Simulation summary

- WRe3O12 (Pmm2): vdW-DF (remark: doubtful) mean density of states in a window of roughly ±0.4 eV centred on E_F 0.361 states/eV per atom
- CSn (R3m): DFT-PBE density 6.603 g/cm^3, average nearest-neighbour interatomic distance 2.201 Å, lattice parameter along the a axis 3.595 Å, cell length c 44.07 Å, average distance from the Sn site to its 4 nearest neighbors 2.202 Å